{"formula": "ZrTa2Si9C12", "sg": "P31m, No. 157", "xc": "SevenNet-l3i5 (machine-learned potential)", "vt (polycrystal) [km/s]": 4.194, "elastic Debye temperature θD [K]": 616.3}
{"formula": "CoCu3", "sg": "Cmcm", "xc": "GGA-PBE", "DOS near EF (about ±0.4 eV) [states/eV per atom]": 0.723, "spin polarization near the Fermi level [%]": -55.94, "maximum local spin moment [μ_B]": 1.529}
{"formula": "HfSiO4(10-10) surface", "sg": "P63mc, No. 186", "case": "5.1 Å film", "xc": "GGA-PBE", "theoretical bandgap [eV]": 4.57, "observed": "bulk HfSiO4 (amorphous): band gap = 6.0 eV"}
{"formula": "Ag2AlInO4", "sg": "P-31m, No. 162", "xc": "MACE-MPA-0 (machine-learned potential)", "Hill-averaged shear modulus GH [GPa]": 52.97, "polycrystalline Young's modulus (Hill) [GPa]": 140.2, "maximum zone-centre vibrational frequency of the computational cell [1/cm]": 631.8, "excess enthalpy over a mechanical mixture of P63/mmc AgInO2 and P63/mmc AgAlO2 [meV/atom]": 31.59, "isotropic Poisson ratio (VRH)": 0.323, "polycrystalline longitudinal elastic wave velocity vl [km/s]": 5.541}
{"formula": "Sc3InAlN5", "sg": "Cm", "case": "(010) surface, 4.5 Å film", "xc": "GGA-PBEsol", "mean distance to the closest neighbouring atom [Å]": 2.105, "film thickness (nucleus to nucleus) [Å]": 2.384, "minimum atomic pair distance r_min [Å]": 2.005}
{"formula": "In4Al2PSb5", "sg": "P3m1, No. 156", "case": "antimony-site selenium (site 1 of 5), 1 in 15", "xc": "MACE-MPA-0+D3(BJ) (machine-learned potential)", "substitutional energy [eV]": -0.84}
{"formula": "cuprite Cu2O(111) surface", "case": "9.8 Å film", "xc": "GGA-PBEsol", "mean distance to the closest neighbouring atom [Å]": 1.828, "film thickness (nucleus to nucleus) [Å]": 8.668, "minimum atomic pair distance r_min [Å]": 1.806}
{"formula": "2H-NbSe2", "sg": "P63/mmc, No. 194", "case": "neutral selenium self-interstitial, 24-atom cell, Nb-rich", "xc": "r2SCAN+D3(BJ)", "E_f [eV]": 3.22}
{"formula": "CdPSe3", "sg": "R-3, No. 148", "case": "nanosheet, 1 layer", "xc": "r2SCAN+D3(BJ)", "remark": "doubtful", "cleavage energy [J m-2]": 0.28}
{"formula": "MgCdZn4O6", "sg": "Cm, No. 8", "case": "neutral antisite magnesium on the zinc sublattice (site 3 of 4), 24-atom cell", "xc": "r²SCAN", "theoretical largest Eg near the Fermi energy [eV]": 1.282, "theoretical ε(lowest unoccupied) − ε(highest occupied) [eV]": 1.282}
{"formula": "Hf2TiCN2(010) surface", "sg": "Imm2, No. 44", "case": "4.5 Å film", "xc": "PBE+rVV10L", "DOS near EF (about ±0.2 eV) [states/eV per atom]": 0.501}
{"formula": "Hf2Se3Te", "sg": "P3m1, No. 156", "case": "selenium-site phosphorus (site 3 of 3), 1 in 12", "xc": "PBE+D3(BJ)", "substitutional energy [eV]": 1.65}
{"formula": "NaLaCd4P4", "sg": "P2/m", "case": "(100) surface, 7.0 Å film", "xc": "HSE06@PBE", "theoretical direct band gap [eV]": 1.686}
{"formula": "Nd2NiO4", "sg": "I4/mmm, No. 139", "case": "oxygen-site nitrogen (4-fold site), 12.5% N", "xc": "r²SCAN", "DOS near EF (about ±0.4 eV) [states/eV per atom]": 0.515, "spin polarization near the Fermi level [%]": 81.91, "total spin moment per cell [μ_B]": 11.01, "maximum local spin moment [μ_B]": 2.520}
{"formula": "ScAlN2", "sg": "P3m1, No. 156", "xc": "RPBE", "remark": "doubtful: it includes the strain energy of another functional's geometry", "formation enthalpy [eV/atom]": -1.32}
{"formula": "YScTa2O8", "sg": "P1, No. 1", "xc": "GGA-PBE", "remark": "doubtful", "average electron effective mass [m0]": 2.14}